First-principles data

Within r²SCAN, Rh$_3$Ir$_4$ (I4/mmm, No. 139) is found to have a reflectance (λ = 450 nm) of 77 %, a reflectance (λ = 550 nm) of 79 %, a reflectance (λ = 633 nm) of 78 % and a reflectance (λ = 650 nm) of 78 %.

Within r²SCAN, NiAs-type niobium(II) sulfide (P6$_3$/mmc, No. 194) is found to have a reflectance (λ = 450 nm) of 60 %, a reflectance (λ = 550 nm) of 59 %, a reflectance (λ = 633 nm) of 60 % and a reflectance (λ = 650 nm) of 60 %.

Within r²SCAN, Ba$_2$Pt$_4$Ga$_3$Ge (P$\bar{4}$m2, No. 115) is found to have a reflectance (λ = 450 nm) of 42 %, a reflectance (λ = 550 nm) of 65 %, a reflectance (λ = 633 nm) of 66 % and a reflectance (λ = 650 nm) of 66 %.

BaPdSi4 (C2/m) was studied in r²SCAN, where its reflectance (λ = 450 nm) equals 52 %, its reflectance (λ = 550 nm) equals 51 %, its reflectance (λ = 633 nm) equals 52 % and its reflectance (λ = 650 nm) equals 52 %.

Within r²SCAN, La$_2$Pd$_4$Al$_3$Ge (P$\bar{4}$m2, No. 115) is found to have a reflectance (λ = 450 nm) of 46 %, a reflectance (λ = 550 nm) of 57 %, a reflectance (λ = 633 nm) of 62 % and a reflectance (λ = 650 nm) of 63 %.

HoPd3S4 (Pm-3n) was studied in r²SCAN, where its reflectance (λ = 450 nm) equals 38 %, its reflectance (λ = 550 nm) equals 39 %, its reflectance (λ = 633 nm) equals 43 % and its reflectance (λ = 650 nm) equals 41 %.

BaRh$_3$Ge$_2$ (Imma, No. 74) was studied in r²SCAN, where its reflectance (λ = 450 nm) equals 48 %, its reflectance (λ = 550 nm) equals 51 %, its reflectance (λ = 633 nm) equals 52 % and its reflectance (λ = 650 nm) equals 52 %.

Within r²SCAN, Ti$_5$Ni$_4$P$_4$ (I4/m, No. 87) is found to have a reflectance (λ = 450 nm) of 48 %, a reflectance (λ = 550 nm) of 46 %, a reflectance (λ = 633 nm) of 50 % and a reflectance (λ = 650 nm) of 51 %.